Computed values

* L12 Ni<sub>3</sub>Cr, -1% uniaxial strain along [001]: r²SCAN density of states within about 0.2 eV of the Fermi level 1.063 states/eV per atom, mean Fermi velocity 2.151 10⁵ m/s, spin polarisation near the Fermi level 79.86 %, largest spin moment on one atom 2.659 μB, energy relative to the unstrained cell 0.403 meV/atom, uniaxial stress, positive in tension -1.387 GPa
* TaPt2SSe5 (space group P3m1), at 2 GPa: HISS+SOC density of states within about 0.2 eV of the Fermi level 0.200 states/eV per atom
* NiWB (space group Cmcm): BEEF-vdW density of states within about 0.2 eV of the Fermi level 0.500 states/eV per atom
* Sn3Ge5 (space group Amm2): mBEEF density of states within about 0.2 eV of the Fermi level 0.050 states/eV per atom
* ZnCuSb (space group Cmcm), on the lattice of CuZnBi: rVV10 density of states within about 0.2 eV of the Fermi level 0.322 states/eV per atom
* GaIn<sub>2</sub>N<sub>2</sub>As (space group P3m1), +3% shear strain between [1-100] and [11-20]: SCAN density of states within about 0.2 eV of the Fermi level 0.077 states/eV per atom
* InCuScY (space group F-43m): MGGAC density of states within about 0.2 eV of the Fermi level 0.634 states/eV per atom, mean Fermi velocity 3.115 10⁵ m/s
* Au<sub>3</sub>Mg (space group I4/mmm), on the lattice of TiAu3: r2SCAN+SOC density of states within about 0.2 eV of the Fermi level 0.274 states/eV per atom, mean Fermi velocity 12.51 10⁵ m/s
* TaNbTi (space group Imma): HSE06 density of states within about 0.2 eV of the Fermi level 0.970 states/eV per atom, shear modulus (Hill average) 38.84 GPa, Young's modulus (Hill average) 108.1 GPa, Poisson's ratio (Hill average) 0.392, longitudinal speed of sound in a polycrystal 4.660 km/s, transverse speed of sound in a polycrystal 1.963 km/s
* ZrTi2NbGe2 (space group P4mm): HISS density of states within about 0.2 eV of the Fermi level 0.552 states/eV per atom
* AlScCu2O2Te2 (space group P4mm): AM05+U density of states within about 0.2 eV of the Fermi level 0.237 states/eV per atom
* SnNb<sub>2</sub>S<sub>2</sub>Se<sub>4</sub> (space group P3m1): r2SCAN+D3(BJ)-ATM density of states within about 0.2 eV of the Fermi level 0.489 states/eV per atom
* Zn<sub>2</sub>SnCdTe<sub>4</sub> (space group C2/m), +3% biaxial strain in the (010) plane, other dimensions held: HSE06 density of states within about 0.2 eV of the Fermi level 0.122 states/eV per atom, energy relative to the unstrained cell 16.86 meV/atom, mean in-plane stress, positive in tension 3.125 GPa
* InCu<sub>2</sub> (space group C2/c), +2.4% biaxial strain in the (010) plane: PBEsol+D3(BJ) density of states within about 0.2 eV of the Fermi level 0.284 states/eV per atom
* NiPtRhW (space group I-4m2): optB86b-vdW density of states within about 0.2 eV of the Fermi level 0.656 states/eV per atom, mean Fermi velocity 3.965 10⁵ m/s
* CuRu (space group Amm2): AM05 density of states within about 0.2 eV of the Fermi level 0.926 states/eV per atom